When CH₃CH₂O adsorbed on PF₃-precovered Ir(111) with 2.9 PF₃ per nm² (surface cell area 1.03 nm²) is calculated with rev-vdW-DF2, the minimum adsorbate–surface O–Ir distance is 2.15 angstrom, the C–H bond distance in the adsorbate is 1.10 angstrom, the length of the C–C bond in the adsorbed state is 1.51 angstrom and the C–O bond distance in the adsorbate is 1.46 angstrom.